Calculated properties

With r2SCAN, we obtain for Sn₃CSi₆ (Cm) an average distance from Sn to its 4 nearest neighbors of 2.541 angstrom and an average distance from C to its 4 nearest neighbors of 2.184 angstrom.